Calculations on a (10-10) thin film of intermetallic Sr2LaAg6 (about 14 Å thick ({11-20} on the underlying hexagonal axes), with Au for the outermost Ag) with DFT (PBEsol) (remark: doubtful) yield a density of states within about 0.2 eV of the Fermi level of 0.487 states/eV per atom.